According to DFT (r2SCAN), Rb3TeF (Pm-3m) (+2% biaxial strain in the (001) plane) (remark: without LO-TO splitting) has a top optical phonon of 201 cm⁻¹.
At the hybrid DFT (HSE06) level, TaB (Cmcm) (remark: without LO-TO splitting) shows a top optical phonon of 604 cm⁻¹.
According to DFT (r2SCAN), NaAgAu2Se2 (C2/m, #12) (remark: without LO-TO splitting) has a top optical phonon of 238 cm⁻¹.
According to DFT (PBEsol), HfSn2O6 (P-31m, #162) (remark: without LO-TO splitting) has a top optical phonon of 705 cm⁻¹.
According to DFT (PBEsol), MgZrIrAl (F-43m, #216) (at the lattice parameters of MgZrIrIn) (remark: without LO-TO splitting) has a top optical phonon of 304 cm⁻¹.
At the DFT (PBEsol) level, ZrHfNiSi3 (Amm2, #38) (at the lattice parameters of ZrTiNiSi3) (remark: without LO-TO splitting) shows a top optical phonon of 419 cm⁻¹.
At the MACE-MPA-0 (machine-learned potential) level, Ba2AuTlO4 (P4/mmm, #123) (remark: without LO-TO splitting) shows a top optical phonon of 570 cm⁻¹.
According to DFT (r2SCAN), SrLi2GeS2Se2 (C2, #5) (remark: without LO-TO splitting) has a top optical phonon of 389 cm⁻¹.
At the PET-OMat-S (machine-learned potential) level, Ca2Au (Cmce, #64) (ε_[100] = -1%, uniaxial) (remark: without LO-TO splitting) shows a top optical phonon of 161 cm⁻¹.
According to DFT (r2SCAN), Zn2Cu (P4/nmm, #129) (under biaxial strain of -3.6% in the (001) plane) (remark: without LO-TO splitting) has a top optical phonon of 226 cm⁻¹.
At the hybrid DFT (HSE06) level, SrMnRhP2 (I-4m2, #119) (remark: without LO-TO splitting) shows a top optical phonon of 410 cm⁻¹.
At the hybrid DFT (HSE06) level, MgScCu4 (F-43m, #216) (ε_[111] = -2%, uniaxial) (remark: without LO-TO splitting) shows a top optical phonon of 290 cm⁻¹.
According to PET-OMAD-S+D3(BJ) (machine-learned potential), Ca2CdIBr5 (Cm, #8) (ε_[010] = +1.2%, uniaxial) (remark: without LO-TO splitting) has a top optical phonon of 237 cm⁻¹.
According to DFT (PBEsol), AuSn (P-6m2, #187) (remark: without LO-TO splitting) has a top optical phonon of 118 cm⁻¹.
According to DFT (PBEsol), HfTiMoCu (F-43m, #216) (remark: without LO-TO splitting) has a top optical phonon of 238 cm⁻¹.
At the DFT (r2SCAN) level, HgZn4Te5 (R3m, #160) (pressure: 1 GPa) (remark: without LO-TO splitting) shows a top optical phonon of 199 cm⁻¹.
At the EAM (force field) level, AuAl (P6/mmm, #191) (remark: without LO-TO splitting) shows a top optical phonon of 263 cm⁻¹.
At the DFT (PBEsol) level, Mo3Co2Ni (P-6m2, #187) (at the lattice parameters of Mo3Ru2Ni) (remark: without LO-TO splitting) shows a top optical phonon of 189 cm⁻¹.
According to DFT (PBEsol), In4AsBi3 (R3m, #160) (remark: without LO-TO splitting) has a top optical phonon of 192 cm⁻¹.
According to DFT (PBEsol), MgZrTiO5 (Cmc2_1, #36) (pressure: 8 GPa) (remark: without LO-TO splitting) has a top optical phonon of 782 cm⁻¹.
According to DFT (PBEsol), gamma-TiCu (P4/nmm) (+2.4% biaxial strain in the (100) plane) (remark: without LO-TO splitting) has a top optical phonon of 298 cm⁻¹.
According to DFT (PBEsol), Sn2SiGeO8 (I-4m2, #119) (remark: without LO-TO splitting) has a top optical phonon of 946 cm⁻¹.
At the DFT (r2SCAN) level, ScNbO4 (P2/c) (on the lattice of AlNbO4) (remark: without LO-TO splitting) shows a top optical phonon of 907 cm⁻¹.
At the hybrid DFT (HSE06) level, PtAg4Sn (C2/m) (remark: without LO-TO splitting) shows a top optical phonon of 174 cm⁻¹.